First-principles data

* TiNbPtAl3 in Amm2: HSEsol near-Fermi-level density of states (DOS, window half-width ≈ 0.2 eV) 0.399 states/eV per atom